HSE06-D3(BJ)//r²SCAN+rVV10 predicts that the reaction [C2H5O]* + Mo(PhEt)2 → [C2H5O]Mo(PhEt)* + PhEt (Mo(PhEt)2 = bis(ethylbenzene)molybdenum) at a full inhibitor layer of ethanol (bound by EtOH + OH* → C2H5O* + H2O; 5.4 per nm²) on a-Al2O3 slab with 7.2 surface OH per nm² (in-plane cell area 1.11 nm²) (remark: not checked against measurements; an unconfirmed saddle; one patch of a glass that a learned potential made; the slab has a lower form) has a ΔE‡ relative to the separated reactants of 2.27 eV.